Simulation summary

Formula & Functional & Remark & Adsorption energy from the free atom (negative if bound) [eV] \\
\hline
a single Mn adatom on Cu(110) & RPBE & the same calculation in r2SCAN+rVV10 missed its lab check on metal adatoms & -2.437 \\